{"formula": "4H-SiC", "sg": "P63mc, #186", "case": "pair made of an interstitial O atom and an interstitial O atom, 4H polytype, charge -1, spin 1/2, about C1 symmetry", "xc": "PBEsol on HSE06 geometries", "remark": "this charge is never the stable one", "net spin on all the C atoms [electrons]": 0.63, "net spin on all the O atoms [electrons]": 0.24, "net spin on all the Si atoms [electrons]": 0.13}
{"formula": "alpha-quartz SiO2", "sg": "P3221, #154", "case": "pair made of a Mg-on-Si substitution and a C-on-Si substitution, charge -1, spin 1/2, about C1 symmetry", "xc": "r2SCAN on HSE06 geometries", "net spin on all the C atoms [electrons]": 0.00, "net spin on all the Mg atoms [electrons]": 0.00, "net spin on all the O atoms [electrons]": 1.01, "net spin on all the Si atoms [electrons]": -0.01}